Relaxed structures from a DFT study of the aqueous oxidation of the Ge-Ge bond of GeHF2-GeH3 (a cluster model of germanium) by HO2⁻; 3 further explicit waters, multistep oxidation

They can include metastable forms and fragments. Learned potentials proposed many of the starting structures.

An intermediate (2 F, 2 Ge, 11 H and 5 O atoms, charge -1, singlet), relaxed in B3LYP-D4 in a continuum of water:
20
pbc="F F F"
F -3.512 0.226 3.414
Ge -3.287 -1.021 2.068
F -3.32 -2.488 3.192
Ge -0.903 -0.736 0.795
O 0.87 -0.395 -0.19
O 1.803 -1.483 0.03
O 2.176 1.935 0.169
O 0.683 -0.127 -2.863
O 1.957 2.381 -2.618
H -4.8 -1.092 1.619
H -1.371 0.607 0.219
H -0.196 -0.807 2.155
H -1.155 -2.042 0.032
H 2.218 -1.245 0.878
H 1.712 1.058 0.089
H 3.082 1.717 0.436
H 0.71 -0.272 -1.878
H -0.259 -0.081 -3.082
H 2.099 2.326 -1.647
H 1.492 1.539 -2.818

An intermediate (2 F, 2 Ge, 11 H and 5 O atoms, charge -1, singlet), relaxed in B3LYP-D4 in a continuum of water:
20
pbc="F F F"
F 1.726 1.855 -0.863
Ge 0.721 1.546 -2.457
F -0.78 0.821 -1.457
Ge 1.755 -2.332 -0.413
O 0.351 -1.57 0.544
O -0.826 -1.553 -0.301
O -2.798 -0.576 1.552
O -1.614 1.92 0.951
O 0.934 0.964 1.572
H 0.064 3.029 -2.384
H 1.969 -1.439 -1.641
H 2.881 -2.269 0.624
H 1.302 -3.753 -0.768
H -0.772 -0.664 -0.745
H -2.485 0.348 1.427
H -2.202 -1.079 0.962
H -0.739 1.68 1.336
H -1.484 1.685 0.011
H 1.292 1.343 0.739
H 0.707 0.045 1.311
